DFT results

single H2S molecule on freestanding graphene with a pore formed by removing one six-carbon ring and substituting N for the 6 edge atoms, in its physisorption well on the way out by r2SCAN+rVV10 (remark: the molecule can also react with the sheet) -> longest S-H bond length in the molecule 1.343 Å, maximum atomic displacement in the sheet 0.03 angstrom, total magnetization 0.00 μ_B